CsH (space group Pm-3m) was studied in DFT-PBE, where its compression modulus equals 14 GPa. Measurements on CsH (Pm-3m) find a bulk modulus of 14.2 GPa (8-coordinate, high-pressure phase).
Within PBE+D3(BJ), Mg2PI (space group R3m) (on the lattice of Mg2PBr) is found to have a compression modulus of 44 GPa.
SnSi11 (space group R3) (in the GeSi11 lattice) was studied in DFT (LDA), where its compression modulus equals 105 GPa.
Within MACE-MPA-0 (machine-learned potential), ordered Ge0.25Si0.75 (space group R-3m) is found to have a compression modulus of 81 GPa.